Computed values

When cubic ordered MgTe$_{0.75}$Se$_{0.25}$ in P$\bar{4}$3m, cubic is calculated with r2SCAN, the bulk elastic modulus is 41 GPa.